Ag16MnGe7O24 [P1] by HSE → mean atomic volume 14.7 Å^3/atom
Ta$_{3}$HfC$_{2}$ [P3m1] by r²SCAN (remark: the magnetic order is undecided) → net magnetic moment μ 0.05 μB/atom
Co$_{3}$Sc$_{2}$Si$_{5}$ [C2/c] by r²SCAN (remark: the magnetic order is undecided) → largest atom-resolved magnetic moment 0.46 μB, saturation magnetisation μ_0M_s 0.04 T, Fermi-level spin polarization magnitude 1 %, ferromagnetic stabilization energy relative to the lowest competing magnetic order -3 meV per magnetic atom
SnGd$_{2}$Se$_{5}$ [Pbam] by HSE → calculated E$_{g}$^dir 0.15 eV
bismuthyl nitrate [Aem2] by HSE → calculated E$_{g}$^dir 4.42 eV
Hf$_{3}$Sc (10$\bar{1}$0) surface [P6$_{3}$/mmc] by RPA, on RPBE's structures → RPA adsorption energy of CO -2.92 eV
MoSc$_{2}$ [Cmcm] by r²SCAN → density 4.87 g/cc, ΔE vs. competing phases 186 meV atom⁻¹, atomization energy per atom 4.38 eV atom⁻¹, DOS at the Fermi level 1.06 per eV per atom
Zr3P [P42/n], no spin by r²SCAN → mean atomic volume 19.7 Å^3/atom